{"formula": "Ti3VRu2Si4", "sg": "Amm2", "case": "+1.5% uniaxial strain along [010]", "xc": "r²SCAN", "first-shell V bond distance (max.) [Å]": 3.261, "mean transverse strain ε_trans [%]": -0.427}
{"formula": "Sn3Ge12Pb", "sg": "P3m1", "case": "-0.5% uniaxial strain parallel to [11-20]", "xc": "PET-OMat-S (machine-learned potential)", "mean atomic volume [A^3/atom]": 27.4}
{"formula": "LaPdPb2", "sg": "Cmcm", "case": "on the lattice of LaPdSn2", "xc": "r²SCAN", "mean nearest-neighbour distance [Å]": 2.829, "first-shell ⟨d⟩ at the Pb site [Å]": 2.722}
{"formula": "Ca2ZrTiO6", "sg": "P4/mmm", "xc": "GW (G0W0 from r2SCAN)", "computed lowest direct bandgap [eV]": 3.949, "median optical transition energy [eV]": 8.969}
{"formula": "PtNi2Cu2Al5", "sg": "P4mm", "xc": "optB88-vdW", "DOS near E_F (about ±0.2 eV) [states/eV per atom]": 0.305}
{"formula": "Ba2Pd2SeS3", "sg": "P-1", "xc": "r²SCAN", "remark": "doubtful", "hole eff. mass (directional harmonic avg.) [m_0]": 1.316}
{"formula": "Ag2MnSiSSe3", "sg": "Cm", "xc": "MACE-MPA-0 (machine-learned potential)", "mean atomic volume [A^3/atom]": 24.6}
{"formula": "Zr4HfSiN2", "sg": "P-6m2", "case": "ε_biax = +1.2% in the (0001) plane", "xc": "r²SCAN", "DOS near E_F (about ±0.2 eV) [states/eV per atom]": 0.596, "strain-induced change in total energy [meV atom⁻¹]": 4.274, "avg. in-plane stress (+ = tension) [GPa]": 3.356}
{"formula": "InAl5As5Sb", "sg": "Cm", "case": "+0.8% uniaxial strain parallel to [010]", "xc": "PBEsol", "mean atomic volume [A^3/atom]": 24.8}
{"formula": "Hf4BC3", "sg": "Pm-3m", "case": "+1.6% uniaxial strain parallel to [111]", "xc": "r²SCAN", "mean atomic volume [A^3/atom]": 12.9}
{"formula": "YSc2InN4", "sg": "Pmmm", "xc": "optB88-vdW", "remark": "doubtful", "hole eff. mass (directional harmonic avg.) [m_0]": 0.593}
{"formula": "IrRhNi4Al6", "sg": "I4mm", "xc": "optB88-vdW", "DOS near E_F (about ±0.4 eV) [states/eV per atom]": 0.453}
{"formula": "Fe7Pt2Pd5", "sg": "P4/mmm", "xc": "PET-OMat-S (machine-learned potential)", "lowest zone-center optical phonon frequency (negative if imaginary) [cm-1]": 33.99}
{"formula": "fcc Kr", "sg": "Fm-3m", "xc": "rVV10", "mean atomic volume [A^3/atom]": 42.3}
{"formula": "Al3PtAu2", "sg": "P4/mmm", "xc": "MACE-MPA-0 (machine-learned potential)", "remark": "doubtful: it relaxed to a cell whose proportions differ from the given one's by over 8%", "E_f [eV per atom]": -0.49}
{"formula": "C6H6N2O5", "sg": "P2_1/c", "case": "at a pressure of 1 GPa", "xc": "HSE06+D3", "computed lowest direct bandgap [eV]": 4.171}
{"formula": "Rh3Ni3Cu", "sg": "Cm", "xc": "SevenNet-l3i5 (machine-learned potential)", "lowest zone-center optical phonon frequency (negative if imaginary) [cm-1]": 81.19}
{"formula": "CrPt4", "sg": "P-1", "case": "ε_biax = -2.4% in the (100) plane", "xc": "PBEsol", "magnetization M [Bohr magnetons per atom]": 0.00}
{"formula": "TiNi5", "sg": "F-43m", "xc": "r²SCAN", "mean atomic volume [A^3/atom]": 11.4}
{"formula": "IrRh3", "sg": "Pm-3m", "xc": "HSE12s", "computed VBM–CBM gap [eV]": 0.00}
{"formula": "LiCu8", "sg": "I4/mmm", "xc": "SevenNet-l3i5 (machine-learned potential)", "bulk modulus B_0 [GPa]": 133}
{"formula": "Li3Y3Pd2PtSi3", "sg": "Cm", "case": "Cm atomic arrangement", "xc": "r²SCAN", "computed VBM–CBM gap [eV]": 0.80}
{"formula": "MgSnN2O8", "sg": "C2/m", "xc": "PBEsol", "remark": "doubtful", "hole eff. mass (directional harmonic avg.) [m_0]": 1.872}
{"formula": "CI4", "sg": "Cmc21", "xc": "rMS-RPBEl", "computed lowest direct bandgap [eV]": 1.946}